Si(110):H (1 H per top Si), etch step Cl2(g) → Cl (on the site's neighbour Si) + Cl (on the site's own Si), with the surface's Si-Si parted (the first reaction of Cl2 near the Si-Si back bond of (*Si)(*SiH)2SiH), 1.25 nm² cell | HSE06-D3(BJ)//r²SCAN+rVV10 (remark: not checked against measurements) | adsorption energy before reaction (negative if bound) -0.22 eV | reaction energy (from the separated reactants to the product) -2.62 eV
rhodium aluminide (Pm-3m, no. 221), vacancy-mediated Sb diffusion, on Al's site, paired with a vacancy of Al | DFT-r2SCAN | Bader charge of Sb (at the transition state) 0.54 e | magnetic moment of Sb (at the transition state) 0 μB | relaxation volume (at the transition state) 9.1 Å³ | shortest Sb-Rh distance (at the transition state) 2.59 Å | shortest Sb-Al distance (at the transition state) 3.02 Å
Zr segregated at the Σ3 (112)[1-10] symmetric tilt grain boundary in fcc Al, substituting for Al 1.1 Å from the boundary plane, one solute atom per 0.78 nm² | DFT-r2SCAN (remark: this method missed its lab check; may depend on the cell's size) | segregation energy from a substitutional site in bulk Al (negative if bound) -0.60 eV
Ga-Zn-O in the amorphous phase (Ga:Zn at. ratio 1:5), O atom (bonded to 1 Ga and 3 Zn; 2.79 Å from the defect) at an O vacancy holding two H (charge +2; as one H on metal and a hydroxyl; the missing O was bonded to 4 Zn; nearest metals Zn at 1.9 Å, Zn at 1.9 Å, Zn at 2.3 Å, Zn at 2.9 Å and Zn at 3.1 Å) | HSE06 on r²SCAN geometries (remark: such values missed their lab check; a learned potential made the glass) | quadrupole coupling C_Q of ¹⁷O 4.66 MHz
4H-carborundum, Fe at the Si position, on the hexagonal site of Si, net spin 3 μB at charge +1 and 4 μB at charge 0 | HISS (remark: the spin is unsure; this method missed its lab check) | transition level above valence band (+1/0) 0.53 eV | transition level below conduction band (+1/0) 3.15 eV
V_O near the interface of orthorhombic HfO<sub>2</sub> with its (100) face on amorphous SiO<sub>2</sub>, 0.7 Å into the orthorhombic HfO2 from interface 1 | HISS (remark: one site in one model; shallow levels aren't counted; a lower state of another sort isn't counted) | stable charge with the Fermi level at the VBM of orthorhombic HfO2 2 e | stable charge with the Fermi level at the CBM of orthorhombic HfO2 0.00 e
an intermediate of the gas-phase ligand exchange TaH(CH3)3Cl + BH3 → TaH2(CH3)3 + BH2Cl, singlet, with both the old and the new bonds | ωB97M-V//ωB97X-D3(BJ) (remark: not checked against measurements) | enthalpy at 298 K relative to the separated reactants -88.3 kJ/mol
SiO<sub>2</sub> (amorphous, surface OH: 4.1 nm⁻²), band of the antisymmetric Si-Cl stretch of Cl bonded to Si (one mode per cell) at the reacting site after the step O-H* + Si(nPr)Cl3 → O-Si(nPr)Cl2* + HCl, 1.5 nm² cell | DFT-PBEsol (remark: not checked against measurements; one small patch, and a learned potential made the glass; the product may have lower forms) | infrared intensity (per cell, field normal to the surface) 42 km/mol
In-Ga-Zn oxide (amorphous, 1:3:2 metal atomic ratio), O atom (bonded to 1 Ga and 2 Zn; to 1 Ga and 3 Zn without the defect; 2.16 Å from the defect) at interstitial H (charge -1; as a hydroxyl; nearest metals Zn at 2.4 Å, Zn at 2.4 Å, Zn at 2.4 Å, Ga at 2.6 Å and In at 2.7 Å) | DFT-r2SCAN (remark: such values missed their lab check; a learned potential made the glass; metals trap two of the electrons, and in HSE06 such forms are almost never as stable as charge +1; includes a lasting rearrangement of the glass) | quadrupole coupling C_Q of ¹⁷O 4.37 MHz | field-gradient asymmetry η 0.73
solid Zr2(C6H15NSi)2(NMe2)4 (C6H15NSi has SMILES CC(C)(C)[Si](C)(C)[N-2]), molecular crystal, space group P21/c, 2 formula units per primitive cell | rev-vdW-DF2 (remark: this method missed its lab check on differences between like compounds; melting and decomposition are ignored; this method overstates metal-organics' vapor pressures, on average over tenfold; this functional's sublimation energies depend on the pseudopotentials) | log10 of the vapor pressure in Pa (125 °C) 0.3 | log10 of the vapor pressure in Pa (175 °C) 2.5 | log10 of the vapor pressure in Pa (225 °C) 4.2
ordered Ga<sub>0.25</sub>Al<sub>0.75</sub>P (P-43m, no. 215), Ir at the Al position, an ordered alloy, in the growth that favours it most, with chemical potentials relative to the elements of -1.21 eV for Ir and -0.86 eV for Al | r²SCAN with HSE06 band edges (remark: the defect may not keep this charge in a larger cell; an unsure finite-size correction; not checked against measurements) | formation energy with Fermi level at valence band top (charge -3) 9.81 eV
luzonite-type Ga<sub>0.75</sub>Al<sub>0.25</sub>As, Mo at the Ga position, an ordered alloy | DFT-r2SCAN | distance from the Mo atom to its nearest neighbour, As (charge +1) 2.49 Å | displacement of the Mo atom from the lattice site (charge +1) 0.01 Å | distance from the Mo atom to its nearest neighbour, As (charge -1) 2.45 Å | displacement of the Mo atom from the lattice site (charge -1) 0.01 Å
pristine (-111) facet of m-ZrO<sub>2</sub>, Cl atom (bonded to Ti) of intact adsorbed TiCl4, coverage 0.75 per nm² | HSE06 ΔSCF on r²SCAN+rVV10 geometries (remark: not checked against measurements) | core-level Cl 2p3/2 binding-energy shift (relative to Cl bonded to Ti in gaseous TiCl4) -1.82 eV
solution equilibrium [Sr(C<sub>3</sub>H<sub>3</sub>O<sub>4</sub>)(H<sub>2</sub>O)<sub>6</sub>]^+ + H<sub>2</sub>O <=> [Sr(C<sub>3</sub>H<sub>2</sub>O<sub>4</sub>)(H<sub>2</sub>O)<sub>7</sub>] + H^+ (water as solvent), ligand, in any protonation state: malonate | r²SCAN-D4/SMD//B3LYP-D4 with no outer waters and a literature proton hydration energy (remark: the same calculation in ωB97M-V/SMD missed its lab check; the method's mean absolute error on like measurements is 4.0 log units) | pKa at 25 °C 6.9
tetragonal rutile tin(IV) oxide, Mn at the Sn position, charge 0, spin 3/2, about D2h symmetry, nucleus: O with 3 Sn at 2.06 to 2.08 Å, 4.62 Å from the atom with the most spin, mean of 2 alike | DFT-HSE06 | principal ¹⁷O hyperfine value (smallest in size) 0.05 MHz | principal ¹⁷O hyperfine value (middle in size) -0.05 MHz | principal ¹⁷O hyperfine value (largest in size) 0.81 MHz | core-polarization part of the isotropic ¹⁷O hyperfine coupling -0.25 MHz
single Cr adatom on a freestanding 1T-HfS<sub>2</sub> monolayer | rev-vdW-DF2 (remark: such values missed their lab check) | transition level above valence band (+2/+1) -0.04 eV | transition level below conduction band (+2/+1) 1.26 eV | transition level relative to the vacuum level (+2/+1) -6.56 eV | transition level above valence band (+1/0) 0.92 eV | transition level below conduction band (+1/0) 0.31 eV | transition level relative to the vacuum level (+1/0) -5.60 eV
Pca2_1 ZrO<sub>2</sub> (111) slab in vacuum (6 cation layers), polar axis c, with 1 × (OH⁻ added on the positive face and H⁺ added on the negative face), doped with 2 La for Zr and 1 O vacancy per 46 Å² cell, dopants in the outermost cation layer at the polarization's negative face | r²SCAN on r²SCAN+rVV10 geometries (remark: not checked against measurements; includes a lasting rearrangement of the host) | solution energy (taking up hexagonal La2O3 and giving off monoclinic ZrO2) -0.680 eV per La
In-Ga-Zn oxide (amorphous, 5:1:3 metal atomic ratio), O atom (bonded to 2 In and 2 Zn; to 1 In and 2 Zn without the defect; 3.80 Å from the defect) at an O vacancy holding one H (charge -1; as H on metal; the missing O was bonded to 4 In; nearest metals In at 1.7 Å, In at 1.8 Å, In at 2.2 Å, In at 2.4 Å and Zn at 3.2 Å) | HSE06 on r²SCAN geometries (remark: such values missed their lab check; a learned potential made the glass; it may ionize in a larger cell; metals trap two of the electrons, and in HSE06 such forms are almost never as stable as charge +1) | quadrupole coupling C_Q of ¹⁷O -1.42 MHz
Au/Zn(0001) (single adatom, B step, triangular microfacet) | transition-state theory on PBEsol with r²SCAN+rVV10's prefactor (remark: the same calculation in r2SCAN+rVV10 missed its lab check on barriers; the adatom is metastable, as it's lower once it enters or rearranges the surface) | rate per path of hopping along the step's foot (25 °C) 930000 s⁻¹ | rate per path of hopping along the step's foot (100 °C) 1.7e+07 s⁻¹ | rate per path of hopping along the step's foot (250 °C) 4.7e+08 s⁻¹ | rate per path of hopping along the step's foot (400 °C) 2.9e+09 s⁻¹
a layer of atomic O on the N-terminated ε-TaN(10-11) surface, 4.8 O atoms/nm² | rev-vdW-DF2 (remark: this method missed its lab check on pure metals) | mean adsorption energy per O atom (O taken from gaseous H2O minus H2, negative if exothermic) -1.97 eV
initially clean Mo(100) with 2.5 Cl atoms added per nm², recoil ejection of MoCl from the surface, kick along the outward normal to the group MoCl as a whole with ligands that it shared with its neighbours, which has 9 Mo-Mo and 1 Cl-Mo bonds to the surface and whose Mo lies 2.12 Å below the highest atom, 0.79 nm² cell at 0 K, one trajectory after a recoil of 8.093 eV | r²SCAN molecular dynamics | gain in potential energy (at 177.6 fs) 6.64 eV | gain in potential energy (at 226.72 fs) 6.96 eV
In-Ga-O in the amorphous phase (In:Ga at. ratio 1:1), Ga atom (bonded to 4 O at 1.82 to 1.84 Å), defect-free, quenched sample 6 | r²SCAN with semicore states (remark: such values missed their lab check; a learned potential made the glass) | quadrupole coupling C_Q of ⁷¹Ga 11.9 MHz
InGaZnO<sub>4</sub> (amorphous, surface OH: 6.9 nm⁻²), band of the O-H stretch of OH bonded to Ga (one mode per cell) at the reacting site before the step O-Si(SiCl3)Cl2* + H2O → O-Si(SiCl3)Cl(OH)* + HCl (earlier: Si2Cl6 binds at O-H and loses Cl as HCl; SiCl3 = trichlorosilyl), 1.2 nm² cell | DFT-PBEsol (remark: not checked against measurements; one small patch, and a learned potential made the glass; rough, from few k-points) | infrared intensity (per cell, summed over both in-plane directions) 26 km/mol
reaction 1/3 [CuCl]3(g) + 1/2 CH3CH(CH3)OH(g) → Cu(s) + 1/2 CH3C(CH3)O(g) + HCl(g) | rev-vdW-DF2 (remark: this method missed its lab check, putting depositions too far uphill) | electronic reaction energy 0.13 eV | reaction free energy with each gas at 1 bar (200 °C) -0.40 eV | reaction free energy with each gas at 1 bar (300 °C) -0.49 eV | reaction free energy with each gas at 1 bar (400 °C) -0.58 eV